{"compound": "TlGa3O6", "space_group": "Cm", "system": "(100) surface", "method": "r2SCAN meta-GGA", "remark": "may be polar", "surface energy [J m-2]": 0.54}